Simulation summary

Na2HgSnSe2S2 in C2; PBEsol; K0 25 GPa